Simulation summary

With transition-state theory on r2SCAN+rVV10, we obtain for the reaction O-H* + MoCl5 → O-MoCl4* + HCl at a full inhibitor layer of trimethoxy(propyl)silane (bound by Si(nPr)(OMe)3 + H* → SiC5H13O2* + CH4O; 1.8 per nm²) on TiN(111) with a full monolayer of O at the next-layer N lattice sites and 1/3 ML H bonded to O (1.62 nm² cell, gas at 10 Pa) (remark: not checked against measurements; each molecule is taken to wait as the bound ion; from a constrained structure, not a true saddle; with estimated vibrations) a log10 of the reverse rate constant in s⁻¹ at 400 °C of 13.1 and a log10 of the reaction probability per surface collision at 400 °C of 0.0.
Calculations on the reaction HfCl4 → HfCl3* + Cl* at a full inhibitor layer of methanethiol (bound by MeSH → CH3S* + ½ H2; 8.1 per nm²), less one molecule per cell, on bare W(110) (1.48 nm² cell, gas at 10 Pa) with transition-state theory on r2SCAN+rVV10 (remark: not checked against measurements; a higher saddle may lie on the way; a lower path may exist; a product has no bond to the surface, and might desorb; an unconfirmed saddle; other bonds change too; the inhibitors move aside, over an unknown barrier; the reference layer relaxed to a lower form; with estimated vibrations) yield a log10 of the reverse rate constant in s⁻¹ at 250 °C of 11.5.
With transition-state theory on optB88-vdW//r2SCAN+rVV10, we obtain for the reaction Ru(tmm)(CO)3 → Ru(tmm)(CO)2* + CO* (Ru(tmm)(CO)3 = tricarbonyl(trimethylenemethane)ruthenium) at a full inhibitor layer of 2,2,6,6-tetramethyl-3,5-heptanedione (enol) (bound by Hthd → C11H19O2* + ½ H2; 1.9 per nm²), less one molecule per cell, on bare Ru(0001) (1.57 nm² cell, gas at 10 Pa) (remark: not checked against measurements; the inhibitors move aside, over an unknown barrier; with estimated vibrations) a log10 of the reverse rate constant in s⁻¹ at 250 °C of 10.5 and a log10 of the reaction probability per surface collision at 250 °C of 0.0.